Compound, Space group, Theory, Mean atomic volume [Å³ per atom]
trigonal KHgCrCl6, P-31c, r2SCAN+U+rVV10, 27.2
orthorhombic Ho2Ni3B6, Cmmm, r2SCAN, 10.3
cubic CuNiMn4Se8, F-43m, r2SCAN, 20.2
triclinic KHgRu2O8, P-1, r2SCAN, 15.6
tetragonal NiFePa2O8, I-4, r2SCAN+U, 12.0
hexagonal CaRh2Si, P6_3/mmc, r2SCAN, 16.7
monoclinic RaYbF5, C2/c, r2SCAN, 15.4
orthorhombic LiPb2PaS5, Cmc2_1, r2SCAN+rVV10, 24.3